Computed values

PBE+D3(BJ) run on Ga2AlSbAs2 (010) surface (space group No. 44), 18.8 Å thick film (remark: doubtful: it includes the strain energy of another functional's geometry) finished: surface energy per unit area = 0.77 J/m²